{"compound": "CdI2-type HfSe2", "system": "ε_[0001] = +2%, uniaxial", "method": "rev-vdW-DF2", "volume [A^3/atom]": 25.3}
{"compound": "Tl2Ti2O7", "space_group": "C2/m", "method": "r2SCAN", "average distance from Tl to its 6 nearest neighbors [angstrom]": 2.261}
{"compound": "orthorhombic WP", "system": "ε_biax = +1% in the (010) plane", "method": "PBEsol", "frequency of the lowest Γ-point optical mode (negative values denote imaginary frequencies) [1/cm]": 121.5}
{"compound": "Zr4Si2CN", "space_group": "P-3m1", "system": "(0001) biaxial strain, ε∥ = -2.25%, ε⊥ = 0", "method": "LDA", "calculated E_gap [eV]": 0.00}